monoclinic tridymite (SiO₂) in Cc, (100) facet; r2SCAN; γ_surf: 2.3 J/m2; vs measured: SiO2 (amorphous): mean surface energy = 0.259 J/m² (296 K, surface in air, HF solution calorimetry)
Sc₃V₅N in P4/mmm; r2SCAN (remark: the magnetic order is undecided); largest atomic magnetic moment: 1.97 μB; magnetic polarization J: 0.00 T; magnitude of the spin polarisation P at the Fermi energy: 0.00 %